Computed values

With r2SCAN+rVV10, we obtain for an In atom (bonded to 3 C and N) of gaseous (3-dimethylaminopropyl)dimethylindium (InMe2(dmp)) (isolated molecule) a minimum In–C bond length of 2.18 angstrom, a distance from In to its farthest bonded C neighbor of 2.20 angstrom and an In–N bond length of 2.41 angstrom.

With r2SCAN+rVV10, we obtain for an In atom (bonded to 3 C, and to F of the surface) of intact adsorbed InMe3 on non-crystalline Al2O3 carrying 7.2 fluorine atoms per nm² of surface (coverage 0.90 per nm²) (remark: one small patch, and a learned potential made the glass; the surface is metastable, as it has a lower form; at best metastable, as a reacted form is lower; a bond of the surface opens) a minimum In–C bond length of 2.13 angstrom, a distance from In to its farthest bonded C neighbor of 2.52 angstrom, an In–F(surf) bond length of 2.22 angstrom and a height above the topmost non-hydrogen atom of the adsorbate-free surface of 1.3 angstrom.

With r2SCAN+rVV10, we obtain for an In atom (bonded to 3 C, and to N of the surface) of intact adsorbed InMe3 on (NH2 + H)/Si(100)-(2×1) (one pair per dimer, all NH2 on one side of the row) (coverage 0.85 per nm²) a minimum In–C bond length of 2.18 angstrom, a distance from In to its farthest bonded C neighbor of 2.20 angstrom, an In–N(surf) bond length of 2.39 angstrom and a height above the topmost non-hydrogen atom of the adsorbate-free surface of 2.0 angstrom.

Calculations on an In atom (bonded to 2 C, and to 2 Ni of the surface) of intact adsorbed InMe3 on bare NiSi(010), in the setting Pnma, whose b is the shortest axis (coverage 0.89 per nm²) with r2SCAN+rVV10 (remark: the thin slab distorts; the surface is metastable, as it has a lower form; partly dissociated, with a bond stretched by over 18%; at best metastable, as a reacted form is lower) yield a minimum In–C bond length of 2.16 angstrom, a distance from In to its farthest bonded C neighbor of 2.19 angstrom, a length of the shortest bond from indium to surface nickel of 2.67 angstrom, a d_max(In–Ni) to the surface of 2.72 angstrom and a height above the topmost non-hydrogen atom of the adsorbate-free surface of 2.3 angstrom.